[PET-OMat-S (machine-learned potential)] WTi3Si8 in C222, v_Ti⁰ defect (site 1 of 2), 24-site supercell, all Δμ = 0 relative to the elemental phases: defect formation energy = 3.76 eV